Relaxed structures from a DFT study of P substituting for Al at the coincidence interface of Al-terminated θ-CuAl2(001) with Ta-terminated WC-type TaN(0001)

They can include metastable forms and reference structures, such as a clean host or a free molecule. Learned potentials proposed many of the starting structures, and made any amorphous part.

A slab (Al62Cu31N45Ta60), relaxed in r2SCAN with the first 48 atoms held:
198
Lattice="6.0007 6.0007 0 -12.0015 6.0007 0 0 0 35.52" pbc="T T F"
N 1.68 2.054 13.746
N -9.531 5.256 13.701
N -1.928 5.659 13.749
N 5.671 6.046 13.747
N -4.745 6.469 13.737
N -7.523 7.259 13.728
N -5.535 9.249 13.729
N -1.137 2.862 13.8
N -3.934 3.651 13.75
N 3.668 4.057 13.757
N -6.737 4.447 13.77
N 0.883 4.844 13.791
N 2.879 6.842 13.792
N 0.071 7.654 13.776
N -2.721 8.462 13.771
Ta -2.366 4.076 15.233
Ta -5.137 4.861 15.187
Ta -7.973 5.676 15.172
Ta -0.339 6.023 15.22
Ta -10.721 6.429 15.155
Ta -3.154 6.846 15.186
Ta 1.687 8.048 15.224
Ta -8.712 8.436 15.191
Ta -3.969 9.682 15.174
Ta -6.727 10.421 15.196
Ta -1.525 1.22 15.271
Ta 0.488 3.234 15.269
Ta 2.478 5.23 15.32
Ta -5.948 7.657 15.251
Ta -1.124 8.832 15.311
Cu -6.841 4.748 17.242
Cu -3.059 8.53 17.239
Cu -9.945 7.494 17.337
Cu -5.804 11.642 17.342
Cu -2.603 2.602 17.419
Cu -0.912 4.29 17.423
Al -4.739 3.614 17.632
Al -9.335 5.018 17.601
Al -1.927 6.425 17.613
Al -4.758 6.456 17.589
Al 0.818 6.852 17.598
Al -8.035 9.699 17.561
Al -7.471 7.071 17.698
Al -5.394 9.16 17.7
Al -0.283 1.967 17.804
Al 1.44 4.119 17.8
Al 3.557 6.237 17.795
Al -1.16 8.836 18.72
Ta -1.534 1.257 6.513
Ta 0.467 3.257 6.513
Ta -2.331 4.054 6.514
Ta -5.13 4.853 6.507
Ta 2.467 5.257 6.514
Ta -7.932 5.655 6.5
Ta -0.331 6.055 6.515
Ta -10.735 6.458 6.503
Ta -3.13 6.854 6.507
Ta -5.932 7.655 6.5
Ta 1.669 8.055 6.515
Ta -8.734 8.458 6.504
Ta -1.129 8.854 6.508
Ta -3.931 9.655 6.5
Ta -6.734 10.458 6.504
N 1.665 2.059 7.98
N -1.133 2.856 7.989
N -3.932 3.654 7.987
N 3.665 4.059 7.981
N -6.732 4.454 7.979
N 0.868 4.856 7.99
N -9.534 5.257 7.973
N -1.931 5.655 7.987
N 5.665 6.059 7.98
N -4.732 6.455 7.978
N 2.868 6.856 7.99
N -7.534 7.257 7.973
N 0.069 7.655 7.988
N -2.731 8.455 7.979
N -5.534 9.258 7.973
Ta -1.528 1.251 9.416
Ta 0.472 3.252 9.415
Ta -2.326 4.05 9.414
Ta -5.126 4.849 9.405
Ta 2.473 5.251 9.417
Ta -7.927 5.65 9.396
Ta -0.326 6.05 9.416
Ta -10.729 6.452 9.398
Ta -3.126 6.85 9.405
Ta -5.927 7.651 9.397
Ta 1.674 8.05 9.416
Ta -8.729 8.452 9.401
Ta -1.125 8.849 9.409
Ta -3.926 9.65 9.396
Ta -6.729 10.452 9.401
N -9.531 5.253 10.846
N 1.668 2.058 10.859
N -1.13 2.853 10.879
N -3.93 3.651 10.87
N 3.667 4.057 10.863
N -6.73 4.449 10.861
N 0.871 4.853 10.88
N -1.928 5.653 10.87
N 5.666 6.056 10.86
N -4.731 6.454 10.858
N 2.871 6.853 10.88
N -7.53 7.255 10.851
N 0.07 7.653 10.875
N -2.726 8.454 10.862
N -5.532 9.254 10.851
Ta -1.529 1.252 12.337
Ta 0.471 3.251 12.336
Ta -2.327 4.05 12.325
Ta -5.129 4.849 12.31
Ta 2.473 5.251 12.34
Ta -7.926 5.649 12.295
Ta -0.324 6.051 12.329
Ta -10.73 6.453 12.293
Ta -3.126 6.852 12.31
Ta -5.928 7.652 12.303
Ta 1.673 8.048 12.329
Ta -8.728 8.453 12.305
Ta -1.126 8.85 12.333
Ta -3.925 9.65 12.295
Ta -6.73 10.452 12.306
Cu -3.781 1.987 19.335
Cu -0.318 5.44 19.347
Cu -9.163 8.368 19.343
Cu -6.727 10.843 19.31
Cu -3.56 7.987 19.448
Cu -6.362 5.255 19.475
Al -2.266 3.934 19.848
Al -10.611 6.266 19.92
Al -1.482 1.139 20.361
Al 0.546 3.152 20.392
Al -8.659 4.33 20.627
Al 1.604 6.057 20.64
Al -5.484 9.134 20.635
Al -5.521 3.161 20.725
Al 3.433 4.225 20.722
Al -4.28 5.947 20.681
Al -7.415 7.188 20.706
Al -1.449 7.206 20.722
Cu -3.441 2.196 21.679
Cu -0.512 5.101 21.71
Cu -9.522 8.057 21.701
Cu -6.42 11.208 21.655
Cu -3.49 8.186 21.824
Cu -6.505 5.167 21.881
Al 3.472 6.125 22.834
Al 0.489 7.146 22.811
Al 0.424 1.212 22.853
Al -1.465 3.143 22.915
Al 1.52 4.128 22.891
Al -4.411 4.242 22.925
Al -2.53 6.1 22.861
Al -7.5 9.125 22.928
Al -8.562 6.047 23.026
Al -5.548 7.244 22.989
Al -1.454 9.103 23
Al -4.511 10.153 23.034
Cu -3.572 2.172 24.061
Cu -6.57 11.216 24.096
Cu -0.473 5.225 24.235
Cu -9.547 8.091 24.154
Cu -6.417 5.157 24.312
Cu -3.534 8.156 24.28
Cu -5.967 8.957 24.9
Al -10.398 5.929 25.147
Al -1.503 1.177 25.213
Al 0.461 3.05 25.208
Al 1.853 5.762 25.198
Al -7.612 7.077 25.437
Al 0.015 7.657 25.365
Cu -2.038 3.645 25.47
Al -2.441 6.255 25.451
Al 3.718 3.859 25.568
Al -4.484 4.199 25.626
Al -1.884 9.555 25.637
Al -4.88 7.053 26.084
Cu -3.708 1.949 26.424
Cu -4.166 9.612 26.455
Cu -6.349 11.191 26.626
Cu -9.668 7.885 26.697
Cu -6.43 5.258 26.79
Al -0.598 5.009 26.937
Al -6.376 8.89 27.523
Al -0.031 1.67 27.57
Al 1.805 4.083 27.565
Al 3.611 6.076 27.564
Al -1.388 7.566 27.731
Al -3.213 5.524 27.934
Al -10.282 5.634 27.884
Al -2.256 3.036 28.052
Al 1.079 6.697 28.078
Al -5.183 3.449 28.181
Al -7.976 6.866 28.184
Al -8.09 4.12 28.293
Al -3.843 8.16 28.599
Al -5.615 6.233 29.021

A slab (Al61Cu31N45PTa60), relaxed in r2SCAN with the first 48 atoms held:
198
Lattice="6.0007 6.0007 0 -12.0015 6.0007 0 0 0 35.52" pbc="T T F"
N 1.68 2.054 13.746
N -9.531 5.256 13.701
N -1.928 5.659 13.749
N 5.671 6.046 13.747
N -4.745 6.469 13.737
N -7.523 7.259 13.728
N -5.535 9.249 13.729
N -1.137 2.862 13.8
N -3.934 3.651 13.75
N 3.668 4.057 13.757
N -6.737 4.447 13.77
N 0.883 4.844 13.791
N 2.879 6.842 13.792
N 0.071 7.654 13.776
N -2.721 8.462 13.771
Ta -2.366 4.076 15.233
Ta -5.137 4.861 15.187
Ta -7.973 5.676 15.172
Ta -0.339 6.023 15.22
Ta -10.721 6.429 15.155
Ta -3.154 6.846 15.186
Ta 1.687 8.048 15.224
Ta -8.712 8.436 15.191
Ta -3.969 9.682 15.174
Ta -6.727 10.421 15.196
Ta -1.525 1.22 15.271
Ta 0.488 3.234 15.269
Ta 2.478 5.23 15.32
Ta -5.948 7.657 15.251
Ta -1.124 8.832 15.311
Cu -6.841 4.748 17.242
Cu -3.059 8.53 17.239
Cu -9.945 7.494 17.337
Cu -5.804 11.642 17.342
Cu -2.603 2.602 17.419
Cu -0.912 4.29 17.423
Al -4.739 3.614 17.632
Al -9.335 5.018 17.601
Al -1.927 6.425 17.613
Al -4.758 6.456 17.589
Al 0.818 6.852 17.598
Al -8.035 9.699 17.561
Al -7.471 7.071 17.698
Al -5.394 9.16 17.7
Al -0.283 1.967 17.804
Al 1.44 4.119 17.8
Al 3.557 6.237 17.795
Al -1.16 8.836 18.72
Ta -1.534 1.257 6.514
Ta 0.467 3.257 6.514
Ta -2.331 4.054 6.514
Ta -5.13 4.853 6.507
Ta 2.467 5.257 6.514
Ta -7.932 5.655 6.5
Ta -0.33 6.055 6.515
Ta -10.735 6.457 6.503
Ta -3.13 6.854 6.507
Ta -5.932 7.655 6.5
Ta 1.669 8.055 6.515
Ta -8.734 8.458 6.504
Ta -1.129 8.854 6.508
Ta -3.931 9.655 6.5
Ta -6.734 10.458 6.504
N 1.665 2.059 7.98
N -1.133 2.856 7.99
N -3.932 3.654 7.987
N 3.665 4.058 7.981
N -6.732 4.454 7.979
N 0.868 4.856 7.99
N -9.534 5.257 7.973
N -1.931 5.655 7.987
N 5.665 6.058 7.98
N -4.732 6.455 7.978
N 2.868 6.856 7.99
N -7.534 7.257 7.973
N 0.069 7.655 7.988
N -2.731 8.455 7.979
N -5.534 9.258 7.973
Ta -1.528 1.251 9.416
Ta 0.472 3.252 9.416
Ta -2.326 4.05 9.414
Ta -5.126 4.849 9.405
Ta 2.473 5.251 9.417
Ta -7.927 5.65 9.396
Ta -0.326 6.05 9.416
Ta -10.729 6.452 9.399
Ta -3.125 6.85 9.405
Ta -5.927 7.651 9.397
Ta 1.674 8.05 9.416
Ta -8.729 8.452 9.401
Ta -1.125 8.849 9.409
Ta -3.927 9.65 9.396
Ta -6.729 10.452 9.402
N -9.531 5.253 10.846
N 1.668 2.058 10.859
N -1.13 2.853 10.879
N -3.93 3.651 10.87
N 3.667 4.057 10.863
N -6.73 4.449 10.861
N 0.871 4.853 10.88
N -1.928 5.653 10.87
N 5.666 6.056 10.86
N -4.731 6.454 10.858
N 2.871 6.853 10.88
N -7.53 7.255 10.851
N 0.07 7.653 10.875
N -2.726 8.454 10.862
N -5.531 9.254 10.851
Ta -1.529 1.252 12.337
Ta 0.471 3.251 12.337
Ta -2.327 4.05 12.325
Ta -5.129 4.849 12.31
Ta 2.473 5.251 12.34
Ta -7.926 5.649 12.295
Ta -0.324 6.051 12.329
Ta -10.73 6.453 12.293
Ta -3.126 6.852 12.31
Ta -5.928 7.652 12.303
Ta 1.673 8.048 12.33
Ta -8.728 8.453 12.305
Ta -1.126 8.85 12.333
Ta -3.925 9.65 12.295
Ta -6.73 10.452 12.306
Cu -3.776 1.984 19.349
Cu -9.157 8.4 19.326
Cu -6.733 10.828 19.303
Cu -0.333 5.46 19.355
Cu -6.333 5.264 19.463
Cu -3.541 7.992 19.461
Al -2.288 3.949 19.874
Al -10.628 6.296 19.866
Al -1.519 1.148 20.378
Al 0.519 3.171 20.387
Al -5.45 9.152 20.642
Al -2.681 10.332 20.632
Al -5.522 3.145 20.735
Al 3.382 4.297 20.696
Al -4.252 5.962 20.701
Al 1.531 6.122 20.722
Al -7.402 7.212 20.674
Al -1.467 7.208 20.768
Cu -6.416 11.232 21.622
Cu -3.47 2.196 21.736
Cu -0.571 5.104 21.719
Cu -9.529 8.096 21.656
Cu -6.516 5.176 21.848
Cu -3.496 8.171 21.864
Al 0.396 1.279 22.768
Al -7.468 9.157 22.846
Al -4.4 4.244 22.89
Al 1.506 4.191 22.885
Al 3.462 6.15 22.88
Al -1.495 3.16 22.988
Al -8.579 6.096 22.99
Al -2.538 6.14 23.025
Al 0.433 7.156 22.957
Al -5.55 7.254 22.993
Al -1.477 9.116 22.988
Al -4.488 10.159 23.086
Cu -6.533 11.242 24.029
Cu -9.535 8.192 24.081
Cu -3.557 2.245 24.152
Cu -6.364 5.146 24.24
Cu -0.511 5.152 24.214
Cu -3.516 8.163 24.386
Cu -6.004 8.961 24.888
Al -10.56 6.255 25.095
Al -1.526 1.18 25.239
Al 0.515 3.133 25.233
Al 1.658 5.924 25.197
Al 3.605 4.043 25.321
Al -8.526 4.32 25.274
Al -0.106 8.462 25.332
Al -7.695 7.061 25.399
Al -4.209 4.367 25.594
Al -2.195 6.343 25.662
Cu -1.881 3.658 25.812
Al -5.014 6.966 26.02
Cu -3.774 1.94 26.493
Cu -6.284 11.165 26.546
Cu -6.405 4.997 26.641
Cu -4.344 9.349 26.726
Cu -9.532 8.079 26.812
Al -6.874 8.946 27.366
Al 0.049 1.588 27.488
Al 3.597 5.821 27.482
Al 1.442 4.28 27.571
Al -10.047 5.638 27.629
Al -0.737 7.322 27.745
Al -2.069 9.781 27.912
Al -2.383 5.034 28.029
Al -3.408 7.534 28.143
Al -4.995 3.376 28.155
Al -7.689 6.614 28.208
Al -2.226 2.465 28.443
Al -5.247 5.868 28.83
Al 1.714 6.933 28.901
P -0.093 5.376 29.041

A slab (Al61Cu31N45PTa60), relaxed in r2SCAN with the first 48 atoms held:
198
Lattice="6.0007 6.0007 0 -12.0015 6.0007 0 0 0 35.52" pbc="T T F"
N 1.68 2.054 13.746
N -9.531 5.256 13.701
N -1.928 5.659 13.749
N 5.671 6.046 13.747
N -4.745 6.469 13.737
N -7.523 7.259 13.728
N -5.535 9.249 13.729
N -1.137 2.862 13.8
N -3.934 3.651 13.75
N 3.668 4.057 13.757
N -6.737 4.447 13.77
N 0.883 4.844 13.791
N 2.879 6.842 13.792
N 0.071 7.654 13.776
N -2.721 8.462 13.771
Ta -2.366 4.076 15.233
Ta -5.137 4.861 15.187
Ta -7.973 5.676 15.172
Ta -0.339 6.023 15.22
Ta -10.721 6.429 15.155
Ta -3.154 6.846 15.186
Ta 1.687 8.048 15.224
Ta -8.712 8.436 15.191
Ta -3.969 9.682 15.174
Ta -6.727 10.421 15.196
Ta -1.525 1.22 15.271
Ta 0.488 3.234 15.269
Ta 2.478 5.23 15.32
Ta -5.948 7.657 15.251
Ta -1.124 8.832 15.311
Cu -6.841 4.748 17.242
Cu -3.059 8.53 17.239
Cu -9.945 7.494 17.337
Cu -5.804 11.642 17.342
Cu -2.603 2.602 17.419
Cu -0.912 4.29 17.423
Al -4.739 3.614 17.632
Al -9.335 5.018 17.601
Al -1.927 6.425 17.613
Al -4.758 6.456 17.589
Al 0.818 6.852 17.598
Al -8.035 9.699 17.561
Al -7.471 7.071 17.698
Al -5.394 9.16 17.7
Al -0.283 1.967 17.804
Al 1.44 4.119 17.8
Al 3.557 6.237 17.795
Al -1.16 8.836 18.72
Ta -1.534 1.257 6.513
Ta 0.467 3.257 6.513
Ta -2.331 4.054 6.514
Ta -5.13 4.853 6.507
Ta 2.467 5.257 6.514
Ta -7.932 5.655 6.5
Ta -0.331 6.055 6.515
Ta -10.735 6.458 6.503
Ta -3.13 6.854 6.507
Ta -5.932 7.655 6.5
Ta 1.67 8.055 6.515
Ta -8.734 8.458 6.504
Ta -1.129 8.854 6.508
Ta -3.931 9.655 6.5
Ta -6.734 10.458 6.504
N 1.665 2.059 7.98
N -1.133 2.856 7.989
N -3.932 3.654 7.987
N 3.666 4.059 7.981
N -6.732 4.454 7.979
N 0.868 4.857 7.99
N -9.534 5.257 7.973
N -1.931 5.655 7.987
N 5.665 6.059 7.98
N -4.732 6.455 7.978
N 2.868 6.856 7.99
N -7.534 7.258 7.973
N 0.069 7.655 7.988
N -2.731 8.455 7.979
N -5.534 9.258 7.973
Ta -1.528 1.251 9.416
Ta 0.472 3.252 9.415
Ta -2.326 4.05 9.414
Ta -5.126 4.849 9.405
Ta 2.473 5.251 9.417
Ta -7.927 5.65 9.396
Ta -0.326 6.05 9.416
Ta -10.729 6.452 9.398
Ta -3.125 6.85 9.405
Ta -5.927 7.651 9.397
Ta 1.674 8.05 9.416
Ta -8.729 8.452 9.401
Ta -1.125 8.849 9.409
Ta -3.926 9.65 9.396
Ta -6.729 10.452 9.401
N -9.531 5.253 10.846
N 1.668 2.058 10.859
N -1.13 2.853 10.879
N -3.93 3.651 10.87
N 3.667 4.057 10.863
N -6.73 4.449 10.861
N 0.871 4.853 10.88
N -1.928 5.653 10.87
N 5.666 6.056 10.859
N -4.731 6.454 10.858
N 2.871 6.853 10.88
N -7.53 7.255 10.851
N 0.07 7.653 10.875
N -2.726 8.454 10.861
N -5.531 9.254 10.851
Ta -1.529 1.252 12.337
Ta 0.471 3.252 12.336
Ta -2.327 4.05 12.325
Ta -5.129 4.849 12.31
Ta 2.473 5.251 12.34
Ta -7.926 5.649 12.295
Ta -0.324 6.051 12.329
Ta -10.731 6.453 12.293
Ta -3.126 6.852 12.31
Ta -5.928 7.652 12.303
Ta 1.673 8.048 12.329
Ta -8.728 8.454 12.305
Ta -1.126 8.85 12.333
Ta -3.925 9.65 12.295
Ta -6.73 10.452 12.305
Cu -3.779 1.971 19.346
Cu -9.172 8.395 19.315
Cu -6.713 10.847 19.298
Cu -0.334 5.451 19.385
Cu -3.554 8.012 19.447
Cu -6.338 5.257 19.456
Al -2.308 3.968 19.827
Al -10.607 6.308 19.931
Al -1.489 1.169 20.361
Al 0.526 3.197 20.41
Al 3.348 4.345 20.608
Al -8.655 4.361 20.628
Al -7.42 7.192 20.642
Al -5.489 9.13 20.624
Al -5.527 3.146 20.725
Al -4.251 5.957 20.666
Al 1.512 6.158 20.765
Al -1.47 7.213 20.784
Cu -6.417 11.24 21.616
Cu -3.43 2.243 21.707
Cu -9.501 8.133 21.657
Cu -0.548 5.145 21.793
Cu -6.475 5.202 21.839
Cu -3.513 8.185 21.809
Al -7.471 9.21 22.692
Al 0.481 1.256 22.753
Al 3.491 6.156 22.849
Al -4.443 4.213 22.903
Al 1.55 4.211 22.901
Al -1.406 3.139 22.97
Al -8.512 6.122 22.982
Al -2.603 6.121 23.034
Al 0.429 7.21 23.03
Al -5.579 7.27 22.985
Al -1.479 9.156 22.997
Al -4.428 10.252 22.97
Cu -3.472 2.236 24.11
Cu -9.333 8.207 24.135
Cu -6.46 11.165 24.053
Cu -6.424 5.131 24.245
Cu -3.563 8.255 24.202
Cu -0.524 5.204 24.306
Cu -6.712 8.742 24.934
Al -1.405 1.139 25.142
Al -10.452 6.214 25.061
Al 0.674 3.142 25.228
Al 3.454 4.365 25.254
Al 0.25 8.785 25.346
Al 1.532 6.162 25.365
Al -1.898 7.004 25.433
Al -3.81 4.681 25.462
Cu -1.695 3.451 25.612
Al -2.273 9.908 25.661
Al -7.795 6.679 25.816
Cu -4.697 9.783 25.825
Al -5.022 7.156 25.88
Cu -3.597 2.195 26.505
Cu -6.15 5.001 26.594
Cu -6.386 11.337 26.585
Cu -9.57 8.066 26.763
Al -0.641 5.193 27.004
Al 0.031 1.748 27.522
Al -7.219 9.065 27.456
Al 1.914 4.266 27.6
Al -9.959 5.604 27.572
Al 3.683 6.3 27.639
Al -3.194 5.994 27.811
Al -1.281 8.002 27.831
Al 1.124 6.856 28.082
Al -4.049 8.704 28.063
Al -2.147 3.297 28.166
Al -4.862 3.666 28.245
Al -7.722 4.511 28.498
Al -5.729 6.388 28.597
P -6.013 8.545 29.426

A slab (Al62Cu31N45Ta60), relaxed in r2SCAN with the first 48 atoms held:
198
Lattice="6.0007 6.0007 0 -12.0015 6.0007 0 0 0 35.52" pbc="T T F"
N 1.68 2.054 13.746
N -9.531 5.256 13.701
N -1.928 5.659 13.749
N 5.671 6.046 13.747
N -4.745 6.469 13.737
N -7.523 7.259 13.728
N -5.535 9.249 13.729
N -1.137 2.862 13.8
N -3.934 3.651 13.75
N 3.668 4.057 13.757
N -6.737 4.447 13.77
N 0.883 4.844 13.791
N 2.879 6.842 13.792
N 0.071 7.654 13.776
N -2.721 8.462 13.771
Ta -2.366 4.076 15.233
Ta -5.137 4.861 15.187
Ta -7.973 5.676 15.172
Ta -0.339 6.023 15.22
Ta -10.721 6.429 15.155
Ta -3.154 6.846 15.186
Ta 1.687 8.048 15.224
Ta -8.712 8.436 15.191
Ta -3.969 9.682 15.174
Ta -6.727 10.421 15.196
Ta -1.525 1.22 15.271
Ta 0.488 3.234 15.269
Ta 2.478 5.23 15.32
Ta -5.948 7.657 15.251
Ta -1.124 8.832 15.311
Cu -6.841 4.748 17.242
Cu -3.059 8.53 17.239
Cu -9.945 7.494 17.337
Cu -5.804 11.642 17.342
Cu -2.603 2.602 17.419
Cu -0.912 4.29 17.423
Al -4.739 3.614 17.632
Al -9.335 5.018 17.601
Al -1.927 6.425 17.613
Al -4.758 6.456 17.589
Al 0.818 6.852 17.598
Al -8.035 9.699 17.561
Al -7.471 7.071 17.698
Al -5.394 9.16 17.7
Al -0.283 1.967 17.804
Al 1.44 4.119 17.8
Al 3.557 6.237 17.795
Al -1.16 8.836 18.72
Ta -1.534 1.257 6.514
Ta 0.467 3.257 6.513
Ta -2.331 4.055 6.514
Ta -5.13 4.853 6.507
Ta 2.467 5.257 6.514
Ta -7.932 5.655 6.5
Ta -0.331 6.055 6.515
Ta -10.735 6.458 6.503
Ta -3.13 6.854 6.507
Ta -5.932 7.655 6.5
Ta 1.669 8.055 6.515
Ta -8.735 8.458 6.504
Ta -1.13 8.854 6.508
Ta -3.932 9.655 6.5
Ta -6.734 10.458 6.504
N 1.665 2.059 7.98
N -1.133 2.856 7.989
N -3.932 3.654 7.987
N 3.665 4.059 7.981
N -6.732 4.454 7.979
N 0.867 4.857 7.99
N -9.534 5.257 7.973
N -1.931 5.655 7.987
N 5.665 6.059 7.98
N -4.732 6.455 7.978
N 2.867 6.857 7.99
N -7.534 7.258 7.973
N 0.069 7.655 7.988
N -2.731 8.455 7.979
N -5.534 9.258 7.973
Ta -1.528 1.251 9.416
Ta 0.472 3.252 9.416
Ta -2.326 4.05 9.414
Ta -5.126 4.849 9.405
Ta 2.473 5.252 9.417
Ta -7.927 5.65 9.396
Ta -0.326 6.05 9.416
Ta -10.73 6.452 9.399
Ta -3.126 6.85 9.405
Ta -5.927 7.651 9.397
Ta 1.674 8.05 9.416
Ta -8.729 8.453 9.401
Ta -1.125 8.849 9.409
Ta -3.927 9.65 9.396
Ta -6.729 10.452 9.401
N -9.531 5.253 10.846
N 1.667 2.058 10.859
N -1.131 2.853 10.879
N -3.93 3.651 10.87
N 3.667 4.057 10.863
N -6.73 4.449 10.861
N 0.871 4.853 10.88
N -1.928 5.653 10.87
N 5.666 6.056 10.86
N -4.731 6.454 10.858
N 2.87 6.853 10.88
N -7.53 7.255 10.851
N 0.07 7.653 10.875
N -2.726 8.454 10.861
N -5.532 9.254 10.851
Ta -1.529 1.252 12.337
Ta 0.471 3.252 12.336
Ta -2.327 4.05 12.325
Ta -5.129 4.849 12.311
Ta 2.473 5.251 12.34
Ta -7.926 5.649 12.295
Ta -0.324 6.051 12.329
Ta -10.731 6.454 12.293
Ta -3.126 6.853 12.311
Ta -5.928 7.652 12.303
Ta 1.672 8.048 12.33
Ta -8.729 8.453 12.305
Ta -1.126 8.851 12.333
Ta -3.925 9.65 12.295
Ta -6.73 10.452 12.306
Cu -3.792 1.969 19.328
Cu -9.157 8.398 19.333
Cu -6.724 10.82 19.299
Cu -0.293 5.443 19.384
Cu -3.536 7.929 19.448
Cu -6.287 5.247 19.451
Al -2.257 3.942 19.864
Al -10.602 6.298 19.854
Al -1.48 1.15 20.327
Al 0.556 3.186 20.407
Al -5.46 9.11 20.626
Al -2.67 10.325 20.635
Al -5.503 3.147 20.748
Al 3.428 4.27 20.726
Al -4.227 5.902 20.739
Al -7.399 7.178 20.662
Al 1.574 6.137 20.761
Al -1.448 7.201 20.79
Cu -6.357 11.254 21.596
Cu -3.393 2.252 21.663
Cu -9.49 8.098 21.682
Cu -6.482 5.167 21.825
Cu -0.47 5.172 21.793
Cu -3.49 8.152 21.835
Al 0.477 1.295 22.832
Al -1.427 3.211 22.938
Al 1.574 4.181 22.942
Al 3.507 6.187 22.855
Al -7.357 9.116 22.875
Al -4.419 4.231 23.024
Al -8.533 6.078 23.017
Al -5.499 7.199 23.027
Al 0.466 7.267 23.035
Al -1.502 9.142 23.007
Al -4.45 10.159 23.043
Al -2.523 6.105 23.059
Cu -6.483 11.281 23.952
Cu -3.448 2.178 24.064
Cu -9.434 8.146 24.106
Cu -6.493 5.12 24.232
Cu -0.35 5.204 24.278
Cu -3.534 8.142 24.32
Cu -2.641 4.35 24.933
Al -1.329 1.414 25.14
Al 3.581 4.181 25.122
Cu -5.747 9.156 25.115
Al -10.445 6.143 25.187
Al 1.803 6.212 25.296
Al -7.351 7.194 25.345
Al -1.48 7.209 25.288
Al -5.426 3.088 25.377
Al 0.714 3.17 25.405
Al -4.49 6.003 25.354
Al -2.565 10.221 25.365
Cu -6.59 11.32 26.322
Cu -3.268 2.469 26.557
Cu -6.52 4.985 26.676
Cu -9.293 8.181 26.654
Al -0.283 5.347 26.819
Al -3.747 8.151 26.827
Cu -4.566 10.459 27.199
Al -2.822 5.113 27.281
Al -7.068 9.114 27.349
Al -1.04 2.968 27.47
Al 2.285 4.449 27.488
Al 0.708 0.998 27.622
Al -8.641 5.994 27.567
Al -1.115 8.519 27.592
Al 3.923 6.545 27.697
Al 1.294 7.013 27.959
Al -4.771 3.636 28.199
Al -5.027 6.285 28.205
Al -3.101 9.69 29.061
Al -5.365 8.657 29.178
Al -6.823 4.767 29.305
